otherwise H-terminated diamond (111) surface, reaction SiH2(g) → SiH2* (addition to dangling bonds; one Si atom bonds to the bare site) at a bare C atom, neighbouring C site occupied by H, cell area 0.88 nm² / rev-vdW-DF2//r²SCAN+rVV10 (remark: not checked against measurements; a structure isn't fully relaxed) / energy of reaction, from isolated reactants to product -2.52 eV